DFT results

crystal & symmetry & system & method & remark & result \\
\hline
AuGaTe2 & I-42d & - & TM & - & formation enthalpy -0.10 eV/atom \\
cubic Cs$_2$F$_6$RbSb & Fm$\bar{3}$m, #225 & - & PBE0 & - & computed lowest direct band-gap energy E$_{dir}$ 6.025 eV; median energy of optical excitations 14.14 eV \\
rhombohedral As$_2$In$_5$NP$_2$ & R3m, #160 & - & PET-OMAD-S (machine-learned potential) & - & stiffness matrix element C44 24.04 GPa; Poisson's ratio from the Hill-averaged bulk and shear moduli 0.314; H$_V$ (empirical estimate) 4.163 GPa; longitudinal sound velocity v$_l$ (polycrystalline) 4.322 km/s; polycrystalline shear wave velocity 2.250 km/s; Debye temperature from elastic constants 258.5 K \\
monoclinic Br$_6$C$_6$ & P2$_1$/c, #14 & +1.5% isotropic strain within the (100) plane & N12 & - & computed bandgap 2.51 eV \\
CoPd7Pt & Imm2 & spins alternating (001) planes & r2SCAN & - & magnetic moment 0.00 μB/atom \\
tetragonal Al$_3$Fe$_2$Ir & P4/mmm, #123 & - & LAK & - & magnetic moment 0.66 μB/atom \\
orthorhombic AgCu$_4$Pt$_3$ & Pmm2, #25 & ε = -3% along [010], all other strain components zero & r2SCAN+D3(BJ)-ATM & - & average DOS within approximately ±0.2 eV of the Fermi level 0.431 states/eV per atom; strain-induced change in total energy 8.876 meV/atom; σ (uniaxial, tension positive) -7.143 GPa \\
Sc6CrIr5 & Immm & at 3 GPa & MVS & - & average DOS within approximately ±0.4 eV of the Fermi level 0.219 states/eV per atom; spin polarisation near the Fermi level 21.98 %; largest atomic spin magnetic moment 3.633 μ_B \\
ZrNbCAs & P-3m1 & P-3m1 order with 15% unlike pairs & r2SCAN-L & - & average DOS within approximately ±0.4 eV of the Fermi level 0.369 states/eV per atom \\
monoclinic CrAuS2 & No. 13 & - & PBEsol+SOC & not the ground state & magnetic moment 0.75 μB/atom \\
tetragonal Ca$_3$PbSe$_4$ & I4/mmm, #139 & - & PBEsol & - & formation enthalpy -1.65 eV/atom \\
tetragonal CuPt$_{12}$Re$_3$ & P4/mmm, #123 & - & r2SCAN & - & ρ$_{calc}$ 20.64 g/cm^3; average nearest-neighbour interatomic distance 2.736 Å; cell length a 3.903 Å; unit cell dimension c 15.65 Å; average distance from the Re site to its 12 nearest neighbors 2.763 Å \\
cubic HfMn$_4$Zn & F$\bar{4}$3m, #216 & - & SOGGA & - & average DOS within approximately ±0.2 eV of the Fermi level 1.146 states/eV per atom \\
tetragonal CdCu$_2$S$_4$ & I4$_1$/a, #88 & - & SevenNet-l3i5 (machine-learned potential) & doubtful: it relaxed to a cell whose proportions differ from the given one's by over 8%; without LO-TO splitting & highest-frequency Γ mode without LO–TO splitting 350 cm^-1 \\
Zn6SSe2Te3 & Pm & - & PET-OMat-S (machine-learned potential) & - & formation enthalpy -0.58 eV/atom \\
Li2AgIn & F-43m & - & PBEsol & - & average DOS within approximately ±0.2 eV of the Fermi level 0.319 states/eV per atom; Fermi velocity averaged over the Fermi surface 10.44 10⁵ m/s \\